First-principles data

crystal & system & theory & remark & result \\
\hline
a free-standing (001) film of 8 cation layers cut from non-polar orthorhombic (Pbcn) HfO2 & indexed on a 4.9 × 5.7 × 5.2 Å cell, bare & r²SCAN on r²SCAN+rVV10 geometries & not checked against measurements & surface energy (mean of both faces) 1.8 J m-2; ΔE vs. bulk monoclinic (P21/c) 484.5 meV per cation; bulk energy difference ΔE, parent phase minus monoclinic (P21/c) phase 92.7 meV per cation; abs. face-to-face vacuum-level offset 0.00 eV \\
free-standing (-111) slab of monoclinic (P21/c) ZrO2 with 5 cation layers & bare & r²SCAN on r²SCAN+rVV10 geometries & not checked against measurements & surface energy (mean of both faces) 1.1 J m-2; ΔE vs. bulk monoclinic (P21/c) 315.8 meV per cation; abs. face-to-face vacuum-level offset 0.00 eV \\
free-standing (011) slab of monoclinic (P21/c) Hf0.5Zr0.5O2 with 8 cation layers & Hf and Zr in alternate planes, 1×2 cell, bare & PBEsol on r²SCAN+rVV10 geometries & not checked against measurements & surface energy (mean of both faces) 1.6 J m-2; ΔE vs. bulk monoclinic (P21/c) 457.1 meV per cation; abs. face-to-face vacuum-level offset 0.00 eV \\